PBE+D3(BJ) predicts that W2MoReTe8 (tungsten molybdenum rhenium telluride) (Pm, no. 6) has a volume of 24.6 Å^3/atom.
DFT-r2SCAN gives Ba2TiSnO6 (Pmm2) (-1.6% uniaxial strain along [001]) a longest Ti bond length in the first coordination shell of 2.045 angstrom and an average transverse strain of 0.367 %.
DFT-PBE gives Al2GaP3 (aluminum gallium phosphide) (P3m1, no. 156) a ΔEf of -0.56 eV per atom.
DFT-PBE predicts that PbSb2O6-type SrSb2O6 (P-31m) (-3.6% biaxial strain in the (0001) plane, other dimensions held) has an average nearest-neighbor distance of 2.046 angstrom, a minimum distance from Sb to its nearest neighbors of 1.990 angstrom and a longest Sb bond length in the first coordination shell of 1.990 angstrom.